Calculated properties

Crystal	Case	Functional	Remark	0 K thermochemical threshold energy [eV]
gas-phase dissociative electron attachment e⁻ + SnMe3(CH2SiMe3) → SnMe2(CH2SiMe3)⁻ + CH3	-	r2SCAN-D4//ωB97X-D3(BJ)	not checked against measurements	0.97
gas-phase ion-pair formation e⁻ + (SiMeCl2)2 → SiMeCl2⁺ + SiMeCl2⁻ + e⁻	parent molecule: 1,1,2,2-tetrachloro-1,2-dimethyldisilane	ωB97M-V//ωB97X-D3(BJ)	not checked against measurements	8.29
the gas-phase ion-pair formation e⁻ + ScCl3(CO) → ScCl2(CO)⁺ + Cl⁻ + e⁻	-	ωB97M-V//ωB97X-D3(BJ)	not checked against measurements	8.33
the gas-phase dissociative electron attachment e⁻ + Mo(PF3)2 → Mo(PF3) + PF3⁻	-	r2SCAN-D4//ωB97X-D3(BJ)	not checked against measurements; a ground state's spin is unsure	1.81
electron-induced heterolytic dissociation Fe(CO)3 → Fe(CO)2⁻ + CO⁺ in the gas phase	-	ωB97M-V//ωB97X-D3(BJ)	not checked against measurements; a ground state's spin is unsure; spin-contaminated	14.48
MoCl(NH2) + O⁺ + 2e⁻ channel in the electron ionization of gas-phase MoOCl(NH2)	-	B2GP-PLYP-D3(BJ)//ωB97X-D3(BJ)	not checked against measurements; a ground state's spin is unsure	20.37
the gas-phase dissociative electron attachment e⁻ + C2H3Cl → CHClCH⁻ (as loosely held pieces) + H	parent molecule: chloroethylene	ωB97M-V//ωB97X-D3(BJ)	not checked against measurements	1.57
dissociative electron capture by gaseous BFBr2 to give BBr2⁻ and atomic fluorine	-	PBE0-D3(BJ)//ωB97X-D3(BJ)	not checked against measurements	5.39
the gas-phase ion-pair formation e⁻ + Ru(CO)2(N2) → Ru(CO)2⁻ + N2⁺ + e⁻	-	r2SCAN-D4//ωB97X-D3(BJ)	not checked against measurements	15.06
gas-phase MnI(CO)2⁺ production via e⁻ + MnI(CO)3 → MnI(CO)2⁺ + CO + 2e⁻	-	PBE0-D3(BJ)//ωB97X-D3(BJ)	not checked against measurements; a ground state's spin is unsure	7.86
gas-phase ion-pair formation e⁻ + IrH(chd) → Ir(chd)⁺ + H⁻ + e⁻	chd: 1,3-cyclohexadiene	r2SCAN-D4//ωB97X-D3(BJ)	not checked against measurements	9.21
gas-phase ion-pair formation e⁻ + MoCp2(NH2)2 → MoCp2(NH2)⁺ + NH2⁻ + e⁻	-	ωB97M-V//ωB97X-D3(BJ)	not checked against measurements	6.50
dissociative electron capture by gaseous PbOCl2 to give PbCl2⁻ and atomic oxygen	-	ωB97M-V//ωB97X-D3(BJ)	not checked against measurements	-0.97
gas-phase dissociative electron attachment e⁻ + Me-amd → CH3NC(CH3)NCH2 + H⁻	parent molecule: the neutral radical of the N,N'-dimethylacetamidinato ligand	B2GP-PLYP-D3(BJ)//ωB97X-D3(BJ)	not checked against measurements	1.08
gas-phase ion-pair formation e⁻ + RhCp(thf) → Rh(thf)⁺ + Cp⁻ + e⁻	thf: tetrahydrofuran	PBE0-D3(BJ)//ωB97X-D3(BJ)	not checked against measurements	7.48
the gas-phase dissociative ionization e⁻ + SnMe3(NEt2) → SnMe2(NEt2)⁺ + CH3 + 2 e⁻	-	r2SCAN-D4//ωB97X-D3(BJ)	not checked against measurements	8.47